First-principles data

formula & symmetry & system & functional & remark & top optical phonon [cm-1] \\
\hline
ordered Ga$_{0.5}$Al$_{0.5}$O & R$\bar{3}$m & -2.4% uniaxial strain along [1-100] & r²SCAN & without LO-TO splitting & 734 \\
VNi & P4/mmm & - & r²SCAN & without LO-TO splitting & 286 \\
In$_2$SbGaAlAs$_5$ & Cm & +4.5% uniaxial strain along [001], other dimensions held & SevenNet-0 (machine-learned potential) & without LO-TO splitting & 282 \\
CdZn$_2$STe$_2$ & I$\bar{4}$m2 & +1.5% uniaxial strain along [001] & MACE-MPA-0 (machine-learned potential) & without LO-TO splitting & 236 \\
Mg2YCu2 & I4/mmm & - & r²SCAN & without LO-TO splitting & 331 \\
Nb$_3$V$_2$Cr & Cmmm & +3.6% biaxial strain in the (001) plane & HSEsol & without LO-TO splitting & 265 \\
Na$_2$RuI$_6$ & R$\bar{3}$ & - & rVV10 & without LO-TO splitting & 168 \\
HfTiRuN$_3$ & I4mm & - & MACE-MPA-0 (machine-learned potential) & without LO-TO splitting & 470 \\